PbSn2ZnSe4 [P2/m] by DFT (r2SCAN) -> density of states N(E) averaged over approximately EF ± 0.4 eV 0.122 states/eV per atom
Sc2ZrN3 [P-3m1], Mo substituting for Zr, 1 in 4 by hybrid DFT (HSE06) -> density of states N(E) averaged over approximately EF ± 0.4 eV 0.157 states/eV per atom
indium monotelluride-II by DFT-PBEsol (remark: doubtful) -> density of states N(E) averaged over approximately EF ± 0.4 eV 0.495 states/eV per atom
Mg3Pd12Ga [P4/mmm] by v2-sregTM -> density of states N(E) averaged over approximately EF ± 0.4 eV 0.826 states/eV per atom